When an isolated pair of neutral Fe and Rh atoms (lowest electronic state found, spin-unrestricted) is calculated with scalar-relativistic PBE0 (remark: unlike r2SCAN's), the difference between the numbers of majority- and minority-spin electrons at 0.9 Å is 1 and the difference between the numbers of majority- and minority-spin electrons at 1.4 Å is 1.